## tetragonal dimolybdenum nitride in I4₁/amd, #141
vdW-DF-cx results
N(E) within ~0.2 eV of EF: 0.698 states/eV per atom

## Cs2MgH4 in I4/mmm
PET-OMat-S+D3(BJ) (machine-learned potential) results
remark: without LO-TO splitting
maximum zone-center phonon frequency (no LO-TO splitting): 1098 cm-1